Computed values

Ba2SCl2 [#164]; r2SCAN+D3(BJ) (remark: without LO-TO splitting); highest zone-center phonon 194 cm-1
Li2CaThTe4 [#10]; PET-OMat-S (machine-learned potential) (remark: without LO-TO splitting); highest zone-center phonon 222 cm-1
IrPt4 [#87], +2% strain along [110], no Poisson relaxation; HSE06; density of states within about 0.2 eV of the Fermi level 1.005 states/eV per atom; energy relative to the unstrained cell 6.293 meV/atom; uniaxial stress, positive in tension 6.345 GPa
Zn6S5Se [#156]; PET-MAD-S 1.6 (machine-learned potential); mean lattice thermal conductivity at 300 K 17.96 W/(m K); lattice thermal conductivity across the c axis at 300 K 19.12 W/(m K); lattice thermal conductivity along the c axis at 300 K 15.63 W/(m K); mean lattice thermal conductivity at 300 K with a single isotope of each element 19.05 W/(m K)
Li2ScAlO4 [#121]; PBEsol; elastic constant C33 77.48 GPa; elastic constant C44 67.19 GPa; Poisson's ratio (Hill average) 0.305; longitudinal speed of sound in a polycrystal 7.113 km/s; transverse speed of sound in a polycrystal 3.765 km/s; elastic Debye temperature 565.0 K
Sr2AuSb [#123]; r2SCAN+D3(BJ) (remark: doubtful: it includes the strain energy of another functional's geometry); energy relative to the Fm-3m structure 90.77 meV/atom
SrMgAl4 [P6/mmm]; r2SCAN; volume 22 Å³/atom
GeZr4S3Se7 [P3m1]; r2SCAN+D3(BJ) (remark: without LO-TO splitting); highest zone-center phonon 330 cm-1